Computed values

compound & system & method & remark & adsorption energy (negative if bound) [eV] \\
\hline
Cl₂/fluorinated w-ZnO(101̄0) (11.9 F nm⁻²) & undissociated, 0.75 molecules/nm² & HSE06-D3//r²SCAN+rVV10 & not checked against measurements; the surface is metastable, as it has a lower form & -0.31 \\